Simulation summary

Crystal & Symmetry & System & Method & Formation enthalpy [eV] \\
\hline
AgZnInTe$_{3}$ & Cm, #8 & point defect $\mathrm{Vac_{Te}}^{×}$, tellurium-rich environment & r2SCAN+rVV10 & 1.77 \\
BaB$_{2}$Se$_{6}$ & Cmce, #64 & point defect $\mathrm{Vac_{Se}}^{×}$, selenium-rich environment & r2SCAN+rVV10 & 1.27 \\
Fe$_{3}$GaGe$_{2}$ & P6/mmm, #191 & point defect $\mathrm{Vac_{Fe}}^{×}$, iron-rich environment & DFT-r2SCAN & 1.37 \\
Fe$_{3}$Co & P4/mmm, #123 & point defect $\mathrm{Vac_{Co}}^{×}$, cobalt-rich environment & DFT-r2SCAN & 2.71 \\
ZnBeTe$_{2}$ & I$\bar{4}$2d, #122 & point defect $\mathrm{Vac_{Te}}^{×}$, tellurium-rich environment & r2SCAN+rVV10 & 3.61 \\
Sr$_{2}$FeAlO$_{6}$ & Fm$\bar{3}$m, #225 & point defect $\mathrm{Vac_{Al}}^{×}$, aluminum-rich environment & DFT-r2SCAN & 9.65 \\
Fe$_{4}$Ni$_{3}$ & P$\bar{1}$, #2 & point defect $\mathrm{Vac_{Ni}}^{×}$, nickel-rich environment & DFT-r2SCAN & 2.00 \\
ThPdAl & P$\bar{6}$2m, #189 & point defect $\mathrm{Vac_{Th}}^{×}$, thorium-rich environment & DFT (LDA) & 3.09 \\
Zr6ON2 & Pnnm & neutral N vacancy, N-rich & DFT-r2SCAN & 3.83 \\
alpha-bismuth(III) telluride & - & point defect $\mathrm{Vac_{Te}}^{×}$, tellurium-rich environment & r2SCAN+rVV10 & 1.82 \\
Ca$_{3}$Ga$_{2}$O$_{6}$ & I4/mmm, #139 & point defect $\mathrm{Vac_{Ga}}^{×}$, gallium-rich environment & DFT-r2SCAN & 6.80 \\
Cu2CdSnSe4 & Pmn21 & neutral Se vacancy, Se-rich & DFT-r2SCAN & 1.86 \\